- Cu₂ZnSiTeSe₃ in Cm: r2SCAN+rVV10 maximum acousto-optical figure of merit n⁶p²/(ρv³) for longitudinal sound waves 36.38 10⁻¹⁵ s³/kg, highest value of the Brillouin figure n⁷p²/(ρv) 325.8 10⁻⁹ m² s/kg, mean refractive index change per unit pressure -10.81 10⁻³ per GPa, largest stress-optical coefficient 41.8 per TPa
- strontium sulfoapatite (Sr₁₀(PO₄)₆S): r2SCAN maximum acousto-optical figure of merit n⁶p²/(ρv³) for longitudinal sound waves 0.65 10⁻¹⁵ s³/kg, highest value of the Brillouin figure n⁷p²/(ρv) 41.5 10⁻⁹ m² s/kg, mean refractive index change per unit pressure 3.91 10⁻³ per GPa, largest stress-optical coefficient 1.87 per TPa
- HfO2 in Pbcn: r2SCAN maximum acousto-optical figure of merit n⁶p²/(ρv³) for longitudinal sound waves 1.17 10⁻¹⁵ s³/kg, highest value of the Brillouin figure n⁷p²/(ρv) 39.8 10⁻⁹ m² s/kg, mean refractive index change per unit pressure 0.62 10⁻³ per GPa, largest stress-optical coefficient 10.53 per TPa
- CuGeON in Pmc21: r2SCAN+rVV10 maximum acousto-optical figure of merit n⁶p²/(ρv³) for longitudinal sound waves 21.82 10⁻¹⁵ s³/kg, highest value of the Brillouin figure n⁷p²/(ρv) 381 10⁻⁹ m² s/kg, mean refractive index change per unit pressure 9.10 10⁻³ per GPa, largest stress-optical coefficient 15 per TPa
- TbTiO₃F in C2/m: r2SCAN maximum acousto-optical figure of merit n⁶p²/(ρv³) for longitudinal sound waves 5.55 10⁻¹⁵ s³/kg, highest value of the Brillouin figure n⁷p²/(ρv) 153.8 10⁻⁹ m² s/kg, mean refractive index change per unit pressure 5.57 10⁻³ per GPa, largest stress-optical coefficient 9.71 per TPa
- HfSnO₄ in Cmmm: r2SCAN maximum acousto-optical figure of merit n⁶p²/(ρv³) for longitudinal sound waves 1.14 10⁻¹⁵ s³/kg, highest value of the Brillouin figure n⁷p²/(ρv) 43.7 10⁻⁹ m² s/kg, mean refractive index change per unit pressure -1.86 10⁻³ per GPa, largest stress-optical coefficient 9.20 per TPa
- Si5O(PO4)6 in R-3: r2SCAN+rVV10 maximum acousto-optical figure of merit n⁶p²/(ρv³) for longitudinal sound waves 0.65 10⁻¹⁵ s³/kg, highest value of the Brillouin figure n⁷p²/(ρv) 61.8 10⁻⁹ m² s/kg, mean refractive index change per unit pressure 3.37 10⁻³ per GPa, largest stress-optical coefficient 2.65 per TPa
- La₃In₅O₁₂ in Ia3̄d: r2SCAN+rVV10 maximum acousto-optical figure of merit n⁶p²/(ρv³) for longitudinal sound waves 0.61 10⁻¹⁵ s³/kg, highest value of the Brillouin figure n⁷p²/(ρv) 4.4 10⁻⁹ m² s/kg, mean refractive index change per unit pressure -0.64 10⁻³ per GPa, largest stress-optical coefficient 4.95 per TPa
- GeNb₂O₆ in Cc: r2SCAN+rVV10 maximum acousto-optical figure of merit n⁶p²/(ρv³) for longitudinal sound waves 4.95 10⁻¹⁵ s³/kg, highest value of the Brillouin figure n⁷p²/(ρv) 402.6 10⁻⁹ m² s/kg, mean refractive index change per unit pressure 6.80 10⁻³ per GPa, largest stress-optical coefficient 9.30 per TPa
- CaGe₃Se₄ in Pm: r2SCAN+rVV10 maximum acousto-optical figure of merit n⁶p²/(ρv³) for longitudinal sound waves 4075.55 10⁻¹⁵ s³/kg, highest value of the Brillouin figure n⁷p²/(ρv) 146831 10⁻⁹ m² s/kg, mean refractive index change per unit pressure 193.59 10⁻³ per GPa, largest stress-optical coefficient 254.62 per TPa
- CaIn₂O₄ in Pnma: r2SCAN maximum acousto-optical figure of merit n⁶p²/(ρv³) for longitudinal sound waves 1.46 10⁻¹⁵ s³/kg, highest value of the Brillouin figure n⁷p²/(ρv) 28.8 10⁻⁹ m² s/kg, mean refractive index change per unit pressure -2.24 10⁻³ per GPa, largest stress-optical coefficient 2.94 per TPa
- GaAl₃As₄ in P4̄3m: r2SCAN+rVV10 maximum acousto-optical figure of merit n⁶p²/(ρv³) for longitudinal sound waves 16.72 10⁻¹⁵ s³/kg, highest value of the Brillouin figure n⁷p²/(ρv) 189 10⁻⁹ m² s/kg, mean refractive index change per unit pressure -11.98 10⁻³ per GPa, largest stress-optical coefficient 16.22 per TPa
- La₆MoO₁₂ in R3̄: r2SCAN+rVV10 maximum acousto-optical figure of merit n⁶p²/(ρv³) for longitudinal sound waves 2.84 10⁻¹⁵ s³/kg, highest value of the Brillouin figure n⁷p²/(ρv) 112.6 10⁻⁹ m² s/kg, mean refractive index change per unit pressure 2.77 10⁻³ per GPa, largest stress-optical coefficient 7.26 per TPa
- MgPo in F4̄3m: r2SCAN+rVV10 maximum acousto-optical figure of merit n⁶p²/(ρv³) for longitudinal sound waves 2.54 10⁻¹⁵ s³/kg, highest value of the Brillouin figure n⁷p²/(ρv) 6.6 10⁻⁹ m² s/kg, largest stress-optical coefficient 19.3 per TPa
- marshite (CuI): r2SCAN+rVV10 maximum acousto-optical figure of merit n⁶p²/(ρv³) for longitudinal sound waves 17.74 10⁻¹⁵ s³/kg, highest value of the Brillouin figure n⁷p²/(ρv) 502.8 10⁻⁹ m² s/kg, mean refractive index change per unit pressure 12.27 10⁻³ per GPa, largest stress-optical coefficient 55.7 per TPa
- NaInSi₂O₆ in C2/c: r2SCAN maximum acousto-optical figure of merit n⁶p²/(ρv³) for longitudinal sound waves 0.40 10⁻¹⁵ s³/kg, highest value of the Brillouin figure n⁷p²/(ρv) 25.9 10⁻⁹ m² s/kg, mean refractive index change per unit pressure 0.99 10⁻³ per GPa, largest stress-optical coefficient 4.73 per TPa
- B-Ta₂O₅: r2SCAN+rVV10 maximum acousto-optical figure of merit n⁶p²/(ρv³) for longitudinal sound waves 4.92 10⁻¹⁵ s³/kg, highest value of the Brillouin figure n⁷p²/(ρv) 267 10⁻⁹ m² s/kg, mean refractive index change per unit pressure 3.01 10⁻³ per GPa, largest stress-optical coefficient 11.06 per TPa
- gamma-BaAlF5 in P21: r2SCAN+rVV10 maximum acousto-optical figure of merit n⁶p²/(ρv³) for longitudinal sound waves 2.27 10⁻¹⁵ s³/kg, highest value of the Brillouin figure n⁷p²/(ρv) 47.1 10⁻⁹ m² s/kg, mean refractive index change per unit pressure 5.55 10⁻³ per GPa, largest stress-optical coefficient 1.76 per TPa
- CuMg₂AlSe₄ in I4̄2m: r2SCAN+rVV10 maximum acousto-optical figure of merit n⁶p²/(ρv³) for longitudinal sound waves 1.60 10⁻¹⁵ s³/kg, highest value of the Brillouin figure n⁷p²/(ρv) 76.9 10⁻⁹ m² s/kg, mean refractive index change per unit pressure 1.19 10⁻³ per GPa, largest stress-optical coefficient 19.98 per TPa
- CaMg₂P₂ in P3̄m1: r2SCAN+rVV10 maximum acousto-optical figure of merit n⁶p²/(ρv³) for longitudinal sound waves 1.28 10⁻¹⁵ s³/kg, highest value of the Brillouin figure n⁷p²/(ρv) 157 10⁻⁹ m² s/kg, mean refractive index change per unit pressure 2.42 10⁻³ per GPa, largest stress-optical coefficient 8.77 per TPa
- ZnAs2 in P21/c: r2SCAN+rVV10 maximum acousto-optical figure of merit n⁶p²/(ρv³) for longitudinal sound waves 40.60 10⁻¹⁵ s³/kg, highest value of the Brillouin figure n⁷p²/(ρv) 222 10⁻⁹ m² s/kg, mean refractive index change per unit pressure -9.22 10⁻³ per GPa, largest stress-optical coefficient 28.3 per TPa
- Cd₄Te₃Se in P4̄3m: r2SCAN+rVV10 maximum acousto-optical figure of merit n⁶p²/(ρv³) for longitudinal sound waves 18.88 10⁻¹⁵ s³/kg, highest value of the Brillouin figure n⁷p²/(ρv) 13.6 10⁻⁹ m² s/kg, mean refractive index change per unit pressure -8.50 10⁻³ per GPa, largest stress-optical coefficient 44.2 per TPa
- BaZrN2 in P4/nmm: r2SCAN+rVV10 maximum acousto-optical figure of merit n⁶p²/(ρv³) for longitudinal sound waves 18.06 10⁻¹⁵ s³/kg, highest value of the Brillouin figure n⁷p²/(ρv) 207 10⁻⁹ m² s/kg, mean refractive index change per unit pressure 5.18 10⁻³ per GPa, largest stress-optical coefficient 22.13 per TPa
- SrNb2O4 in Pbcm: r2SCAN+rVV10 maximum acousto-optical figure of merit n⁶p²/(ρv³) for longitudinal sound waves 7.78 10⁻¹⁵ s³/kg, highest value of the Brillouin figure n⁷p²/(ρv) 128.1 10⁻⁹ m² s/kg, mean refractive index change per unit pressure -3.08 10⁻³ per GPa, largest stress-optical coefficient 11.3 per TPa